Calculated properties

amorphous Ga-Zn-O with Ga:Zn = 1:5, Zn atom (bonded to 5 O at 1.94 to 2.35 Å), pristine structure from quench run 4 | LAK on r2SCAN geometries (remark: such values missed their lab check; a learned potential made the glass) | C_Q (e²qQ/h) of ⁶⁷Zn: 18.5 MHz
thermal ALD of Ir on Ir(111) from Ir(CH2CHCH2)(CO)3, then O2, then NH3, doses: 10 Pa for 2 s then 100 Pa for 10 s then 100 Pa for 10 s, with 5 s purges | a mean-field microkinetic model on optB88-vdW//rev-vdW-DF2 (worse than guessing on published processes) (remark: this model missed its lab check; the model has no sink for the precursor's carbon, so any that stays limits growth; self-limited growth; growth that counts as self-limited may still rise with the dose) | net Ir GPC at 200 °C: 12 atoms/nm²